Computed values

Crystal; Symmetry; Case; Method; Remark; Result
H-covered Si0.5Ge0.5(001) 2×1 surface, epitaxially strained by −2.0% to match Si; -; reaction H* + H* → H2(g) (recombinative desorption) at the two atoms of one dimer (Ge-H and Ge-H), 2.36 nm² supercell; r2SCAN+rVV10; "not checked against measurements; one random arrangement of the alloy; other bonds change too; the surface rearranged as it relaxed"; "ΔE_rxn (separated products) 1.42 eV; energy of reaction to the adsorbed products (desorption not included) 1.38 eV; desorption energy of the volatile product 0.04 eV"
gas-phase ion-pair formation e⁻ + Cu(acac)(PF3) → Cu(acac)⁺ + PF3⁻ + e⁻; -; acac: acetylacetonato; r2SCAN-D4//ωB97X-D3(BJ); "not checked against measurements; the double hybrid and the other functionals disagree"; thermochemical threshold at 0 K 9.25 eV
Ta6 cluster on Cu(111); -; lowest-energy structure found, unreacted with the surface; RPBE; "the same calculation in r2SCAN+rVV10 missed its lab check; a larger cell may hold a lower, longer shape; rests on an intact structure that is metastable against reacting with the surface"; fragmentation energy into adsorbed clusters of 3 and 3 atoms 2.97 eV
Be–Sn pair (neutral atoms, isolated); -; best candidate found for the electronic ground state; scalar-relativistic r2SCAN; -; "highest occupied molecular orbital (HOMO) energy at r = 0.4 Å -6.56 eV; highest occupied molecular orbital (HOMO) energy at r = 0.45 Å -6.72 eV; highest occupied molecular orbital (HOMO) energy at r = 0.5 Å -6.89 eV; highest occupied molecular orbital (HOMO) energy at r = 0.6 Å -5.64 eV; highest occupied molecular orbital (HOMO) energy at r = 0.7 Å -5.48 eV; highest occupied molecular orbital (HOMO) energy at r = 0.8 Å -5.50 eV"
single Na atom on unsupported pristine monolayer hexagonal BN at 2% equibiaxial tensile strain; -; transition state for permeation through the layer; r2SCAN+rVV10; -; "out-of-plane distance from the centre plane of the sheet 0.10 Å; net atomic charge of Na from Bader analysis 0.82 e; Na magnetic moment (Hirshfeld) 0.10 μB; total magnetic moment 1 μB; shortest sodium–nitrogen distance 2.04 Å; shortest sodium–boron distance 2.19 Å"
beta-trisilicon tetranitride; -; B_Si center, charge 0, spin 1/2, about Cs symmetry, nucleus: Si with 4 N at 1.73 to 1.75 Å, 4.13 Å from the atom with the most spin, mean of 2 alike; PBEsol on HSE06 geometries; -; Voronoi spin population of the atom 0.000 electrons
interstitial hydrogen in amorphous indium zinc oxide (In:Zn = 5:1); -; number of atoms: 174, sample index: 7; r2SCAN; "a learned potential made the glass; the activation energy is too high, to judge by measurements"; percolation barrier for migration, referenced to the deepest site, charge +1 1.20 eV
HfPtAl; P-62m; crystal structure from r2SCAN; r2SCAN + Boltzmann transport with a constant mean free path; "this method missed its lab check; so anisotropic that a polycrystal's value can lie far from the mean"; "single-band carrier concentration at 295 K from the absolute value of the mean RH 1.28 ×10²² cm⁻³; Hall mobility μH at 295 K per nanometer of mean free path 3.06 cm² V⁻¹ s⁻¹"
bare rutile TiO2(110); -; ordered monolayer of the phosphonic acid C12H27O3P (R-PO(OH)2 → RPO3H* + H*, R = dodecyl, H* on a surface anion), 5.23 molecules per nm², 2 per cell; rev-vdW-DF2; "this kind of calculation missed its lab check; sensitive to the slab's thickness; such tilts were far too large; not every molecule is bonded to the surface; protons moved, so the layer isn't quite the equation's product"; average cant angle of the tails, measured from the surface normal 24.5 °
TiO2:Al,H (rutile, 1 Al_Ti + 1 H_i in 8 f.u.); -; (001) film, -2% biaxial misfit strain, most stable of the configurations tested, P1 phase, ideal rutile frame with a ≤ b; LDA; not checked against measurements; "unit cell parameter a 4.375 Å; cell parameter along the b axis 4.523 Å; lattice parameter c 2.951 Å; unit-cell volume per formula unit (V/Z) 29.19 Å^3; maximum deviation from 90° of the angles between lattice vectors 0.7 °"
ruthenium interstitial in amorphous TaC; -; geometry-optimized from the largest cavities, site average; r2SCAN; "this method missed its lab check; a learned potential made the glass; the glass settled further at some sites; other atoms move most in some hops; single hops understate the barrier to diffusion"; "smallest single-jump activation barrier 1.38 eV; E_sol at the TS of the minimum-barrier hop (vs. bulk Ru) 1.17 eV"
a free-standing (011) film of 8 cation layers cut from polar orthorhombic (Pca21) Hf0.5Zr0.5O2; -; polar axis c, Hf and Zr in alternate planes, 1×2 cell, with 1 × (F⁻ added on the positive face and O replaced by F on the negative face) per 75 Å² cell; LDA on r2SCAN+rVV10 geometries; "not checked against measurements; includes the effect of the field from its faces' net charge"; "surface excess energy per unit area, averaged over the top and bottom surfaces and referenced to the crystal and free HF and H2O at 0 K 1.419 J/m²; energy with respect to the bulk monoclinic (P21/c) phase and isolated HF and H2O molecules at 0 K 458.4 meV per cation"
gaseous SiCl3; -; name: silicon trichloride; binary-encounter-Bethe (BEB) theory on Hartree-Fock orbitals with an ωB97M-V threshold; not checked against measurements; "total ionization cross section at an incident electron energy of 70 eV 11.7 Å²; total ionization cross section at an incident electron energy of 100 eV 11.2 Å²; total ionization cross section at an incident electron energy of 200 eV 8.62 Å²; total ionization cross section at an incident electron energy of 500 eV 4.91 Å²; total ionization cross section at an incident electron energy of 1000 eV 2.94 Å²"
CH2NH adspecies on the Al termination of Al3Ta(110); -; -; optB88-vdW//rev-vdW-DF2; the same calculation in rev-vdW-DF2 missed its lab check; "adsorption energy ΔE_ads (exothermic negative) -1.58 eV; energy of formation from CH4(g), NH3(g) and H2(g) 0.76 eV"
amorphous form of In2O3; -; "In atom (bonded to 6 O; 3.47 Å from the defect) at interstitial H (charge +1; as a hydroxyl; nearest metals In at 2.7 Å, In at 2.7 Å, In at 2.8 Å, In at 3.1 Å and In at 3.3 Å)"; r2SCAN; "not checked against measurements; a learned potential made the glass; includes a lasting rearrangement of the glass; without the cell's charged background, about 0.2 eV higher per unit of positive charge; with the core hole its sign may differ"; "initial-state In 1s core-level shift (CLS) from the mean In binding energy in the defect-free film 0.01 eV; ΔEB(In 1s, initial state) with respect to the same site in the defect-free cell -0.07 eV"
NH on the Si-terminated (111) surface of C54-phase TiSi2; -; -; optB88-vdW//rev-vdW-DF2; the same calculation in rev-vdW-DF2 missed its lab check; formation energy with NH3(g) and H2(g) as reference states -0.54 eV